Computed values

[r²SCAN] Ca2Rh4CuAs3 (#115): imaginary part of the interband dielectric function at 0.5 eV = 47, imaginary part of the interband dielectric function at 0.75 eV = 31, imaginary part of the interband dielectric function at 1 eV = 32, imaginary part of the interband dielectric function at 1.25 eV = 32, imaginary part of the interband dielectric function at 1.5 eV = 26, imaginary part of the interband dielectric function at 2 eV = 14
[r2SCAN+rVV10] AgAuTe2S2 (#13): imaginary part of the interband dielectric function at 3 eV = 9.4, imaginary part of the interband dielectric function at 5 eV = 8.3
[r²SCAN] Sr2Pd3P3 (Immm): imaginary part of the interband dielectric function at 3 eV = 8.4, imaginary part of the interband dielectric function at 5 eV = 6.2
[r²SCAN] Sc3Hf2TaN6 (#12): imaginary part of the interband dielectric function at 0.5 eV = 79, imaginary part of the interband dielectric function at 0.75 eV = 36, imaginary part of the interband dielectric function at 1 eV = 26, imaginary part of the interband dielectric function at 1.25 eV = 10, imaginary part of the interband dielectric function at 1.5 eV = 5.3, imaginary part of the interband dielectric function at 2 eV = 1.9
[r²SCAN] PdAg6Au (#187): imaginary part of the interband dielectric function at 3 eV = 5.1, imaginary part of the interband dielectric function at 5 eV = 4.0
[r²SCAN] MgTiPd14 (#123): imaginary part of the interband dielectric function at 3 eV = 12, imaginary part of the interband dielectric function at 5 eV = 5.6
[r²SCAN] PdAu2Zn3 (#123): imaginary part of the interband dielectric function at 0.5 eV = 66, imaginary part of the interband dielectric function at 0.75 eV = 42, imaginary part of the interband dielectric function at 1 eV = 17, imaginary part of the interband dielectric function at 1.25 eV = 8.4, imaginary part of the interband dielectric function at 1.5 eV = 4.7, imaginary part of the interband dielectric function at 2 eV = 2.3
[r²SCAN] Pd6Ag2Au (#69): imaginary part of the interband dielectric function at 0.5 eV = 65, imaginary part of the interband dielectric function at 0.75 eV = 50, imaginary part of the interband dielectric function at 1 eV = 37, imaginary part of the interband dielectric function at 1.25 eV = 28, imaginary part of the interband dielectric function at 1.5 eV = 24, imaginary part of the interband dielectric function at 2 eV = 16
[r²SCAN] Na3AuGe4 (#59): imaginary part of the interband dielectric function at 0.5 eV = 20, imaginary part of the interband dielectric function at 0.75 eV = 19, imaginary part of the interband dielectric function at 1 eV = 20, imaginary part of the interband dielectric function at 1.25 eV = 15, imaginary part of the interband dielectric function at 1.5 eV = 15, imaginary part of the interband dielectric function at 2 eV = 11
[r2SCAN+rVV10] Cu2SiTe4 (#121): imaginary part of the interband dielectric function at 0.5 eV = 58, imaginary part of the interband dielectric function at 0.75 eV = 24, imaginary part of the interband dielectric function at 1 eV = 14, imaginary part of the interband dielectric function at 1.25 eV = 6.3, imaginary part of the interband dielectric function at 1.5 eV = 2.5, imaginary part of the interband dielectric function at 2 eV = 2.3
[r²SCAN] CuAgIn2 (#44): imaginary part of the interband dielectric function at 3 eV = 8.2, imaginary part of the interband dielectric function at 5 eV = 3.4
[r²SCAN] Li4MgPt2Al (#115): imaginary part of the interband dielectric function at 0.5 eV = 111, imaginary part of the interband dielectric function at 0.75 eV = 68, imaginary part of the interband dielectric function at 1 eV = 38, imaginary part of the interband dielectric function at 1.25 eV = 29, imaginary part of the interband dielectric function at 1.5 eV = 17, imaginary part of the interband dielectric function at 2 eV = 10
[r²SCAN] Cu2Au3Ga2 (#12): imaginary part of the interband dielectric function at 0.5 eV = 85, imaginary part of the interband dielectric function at 0.75 eV = 61, imaginary part of the interband dielectric function at 1 eV = 49, imaginary part of the interband dielectric function at 1.25 eV = 36, imaginary part of the interband dielectric function at 1.5 eV = 26, imaginary part of the interband dielectric function at 2 eV = 15
[r²SCAN] LuPt2B (#180): imaginary part of the interband dielectric function at 3 eV = 13, imaginary part of the interband dielectric function at 5 eV = 10
[r²SCAN] CaAcZn2 (#225): imaginary part of the interband dielectric function at 3 eV = 5.2, imaginary part of the interband dielectric function at 5 eV = 3.2
[r²SCAN] Cu2Ag7 (#139): imaginary part of the interband dielectric function at 3 eV = 3.6, imaginary part of the interband dielectric function at 5 eV = 4.0